Computed values

Crystal, Space group, Case, Functional, Remark, Result
Si on Ni's site in amorphous Ni55W45, -, mean over sites, RPBE on r2SCAN geometries, not checked against measurements; a learned potential made the glass; only 2 sites gave a value; sites were chosen for an easy hop of the host's atom, E_bind to an adjacent Ni vacancy (> 0 for attraction) 0.09 eV; Em into a neighbouring V_Ni 1.08 eV
β-phase Si3N4 (0001) surface with areal densities of 6.0 NH2/nm² and 6.0 NH/nm², -, "band of the antisymmetric Mo-C stretch of C bonded to Mo and O (3 modes per cell) at the reacting site after the step Mo(CO)6 → Mo(CO)5* + CO, cell area 1.5 nm²", DFT-PBEsol, the product may have lower forms, bond length averaged over the stretching bonds 2.027 angstrom
pristine Pt(111), -, "recoil ejection of Pt from the surface, PKA: outermost Pt, 9 Pt-Pt bonds to the surface, recoil energy 10.52 eV at polar angle 25° from the outward normal, random unblocked azimuth, 0.80 nm² cell, 0 K, single MD trajectory", r2SCAN molecular dynamics, -, highest force resisting the escape of Pt from the surface 3.06 eV/Å; height of the Pt atom above its initial position when the force peaks 2.33 angstrom; zenith angle of the direction of travel as the ejected Pt clears the surface 63 degrees; parallel kinetic energy E∥ of Pt on clearing the surface 2.22 eV; slab KE as Pt clears the surface 0.33 eV; max. displacement in the slab as the Pt gets clear 0.50 angstrom
H_i in a-In-W-O (In:W = 5:1), -, "charge state +1, H forms a hydroxyl on an O with two In neighbours (2.08, 2.12 Å), nearest other O 1.7 Å from H", DFT-r2SCAN, a learned potential made the glass; this method's wavenumbers just missed their lab check, O-H stretching frequency in the harmonic approximation 3207 cm⁻¹; O–H bond length 0.989 angstrom; Bader charge of H 0.64 e
"Ge(100)-p(2×2) (clean, buckled dimers)", -, "N atom (in H3N2; bonded to 2 H and N, and to Ge of the surface) of the adsorbed product of the step N2H4 → NHNH2* + H* (N2H4 dissociates at a bond to H), at a coverage of 0.78/nm²", r2SCAN ΔSCF on r2SCAN+rVV10 geometries, not checked against measurements; the product may have lower forms, N 1s binding energy minus that of N bonded to 2 H and N in gaseous N2H4 0.08 eV; ΔBE_initial-state(N 1s) vs. N bonded to 2 H and N in N2H4(g) 3.31 eV; core-hole screening contribution to the N 1s binding energy shift with respect to N bound to 2 H and another N in gaseous N2H4 -3.23 eV
BAs, "F-43m, cubic", "interstitial lithium at the 90° Shockley partial with an boron core, Burgers vector 1/6⟨112⟩, line along ⟨110⟩, glide plane (111), core structure: glide set, with the double-period reconstruction, one defect per 13.5 Å of line", HSE06 on r2SCAN geometries, not checked against measurements, "stable q (core site, EF − EV = Eg/2) 1 e; ground-state charge of the defect in bulk material away from the dislocation, EF at the middle of the band gap 1 e"
InAlP2 (P-4m2) containing 1.4×10²¹ C atoms/cm³ in place of 12.5% of the In atoms, -, "ordered alloy, periodic neutral dopants, undoped r2SCAN lattice parameters, site sym. m, w/o SOC", DFT-r2SCAN, "not checked against measurements; another form is close in energy, and other methods may prefer it", calculated centre of gravity of the minority-spin impurity band in the band gap above the top of the valence band 1.38 eV; calculated E_min − EV for the minority-spin impurity band in the band gap 1.06 eV; calculated highest energy of the dopant-induced gap band in the minority spin channel with respect to the VBM 1.50 eV; occupied fraction of the minority-spin impurity band in the gap 0.0 %; C-projected weight of the in-gap impurity band (minority spin) 31 %; proportion of the impurity-induced minority-spin gap states on the carbon atom's nearest neighbours 20 %
MeOH adsorbed on bare anatase TiO2(001), -, "coverage 0.78 per nm², intact", r2SCAN+rVV10, "the real surface's reconstruction is left out; the surface is metastable, as it has a lower form; at best metastable, as a reacted form is lower in r2SCAN+rVV10", net atoms-in-molecules (Bader) charge on the adsorbate 0.07 e; adsorbate-induced shift of the vacuum level -0.59 eV
HCOOH adsorbed on Rh(211) precovered with 1.7 (EtCp) per nm², -, 1.78 nm² cell, rev-vdW-DF2, this method missed its lab check on clean surfaces, "adsorption energy, with more negative values meaning stronger binding -1.00 eV"
monoclinic HfO2, "P21/c, monoclinic", "Al_Hf–Al_Hf, total magnetic moment 2 μB for q = +2 and 1 μB for q = +1", DD-r2SCAN, the same atoms are lower as another defect; such values missed their lab check, vertical emission energy for radiative electron capture at charge state +2 4.14 eV
bare Co(0001), -, "C atom (bonded to 2 H, N and C) of intact adsorbed BuNH2, coverage 1.19 per nm²", RPBE ΔSCF on r2SCAN+rVV10 geometries, not checked against measurements; the hole is probably overscreened in this small cell, "core-level C 1s binding-energy shift (relative to C bonded to 2 H, N and C in gaseous BuNH2, after adding the adsorbate-free surface's work function) -0.45 eV"
bare W(110) surface, -, "N atom (in C2H6N; bonded to 2 C, and to 2 W of the surface; one of 2 alike) of the adsorbed product of the step Ti(NMe2)3* → Ti(NMe2)2* + NMe2* (earlier: Ti(NMe2)4 dissociates at its bond to NMe2), at a coverage of 0.88/nm²", RPBE ΔSCF on r2SCAN+rVV10 geometries, not checked against measurements; the product may have lower forms, N 1s binding energy shift with respect to N bound to 2 C and one Ti in gas-phase TDMAT (work function of the adsorbate-free surface added) 0.54 eV
HfZrO4, "Cmmm, orthorhombic", Rh_Zr center, DFT-HSE06, -, Rh–O nearest-neighbour bond length for charge -5 1.99 angstrom; displacement of Rh from the lattice site in charge state -5 1.31 angstrom
reaction Al(N(CH3)2)2(MeCp)* → Al(N(CH3)2)(MeCp)* + N(CH3)2* on Al-terminated D023-ZrAl3(110), -, -, harmonic transition-state theory on r2SCAN+rVV10//rev-vdW-DF2, the same calculation in rev-vdW-DF2 missed its lab check on barriers, "200 °C forward rate constant, log10(k/s⁻¹) 7.7; 300 °C forward rate constant, log10(k/s⁻¹) 8.7; 400 °C forward rate constant, log10(k/s⁻¹) 9.4; common logarithm of the rate constant of the back reaction in s⁻¹ per site, at 300 °C and unit coverages 1.4; log₁₀ of the surface reaction probability per collision from the gas phase at 300 °C 0.0"
gaseous TeEtCl, -, name: chloro(ethyl)tellurium, binary-encounter-Bethe (BEB) theory on G0W0 levels//ωB97X-D3(BJ), not checked against measurements, electron-impact total ionization cross section (TICS) at 70 eV 15.1 Å²; electron-impact total ionization cross section (TICS) at 100 eV 14.1 Å²; electron-impact total ionization cross section (TICS) at 200 eV 10.6 Å²; electron-impact total ionization cross section (TICS) at 500 eV 5.98 Å²; electron-impact total ionization cross section (TICS) at 1000 eV 3.56 Å²
Hf on Si's site near the interface of HfO2 on Si(001), -, "2.7 Å into the Si from interface 2, the lower (001) face of Si against HfO2, at a site bonded to 4 Si", HISS, one site in one model; one charge is only metastable; not converged with the cell's size, 0/-1 trap level above the silicon valence band edge 1.64 eV